First-principles data

At the CCSD(T) with measured sublimation enthalpies and rev-vdW-DF2's formation energy of the solid level, the reaction MoCl5(g) + 11/2 SiHCl3(g) + H2(g) → MoSi2(s) + 7/2 SiCl4(g) + 15/2 HCl(g) shows a 298 K reaction enthalpy of -0.82 eV.